compound, symmetry, functional, surface energy σ [J/m2]
SrRh12B6(12-32) surface, "R-3m, rhombohedral", r2SCAN, 2.14
BaCu2O2(1 0 0) surface, "I4_1/amd, tetragonal", r2SCAN, 0.65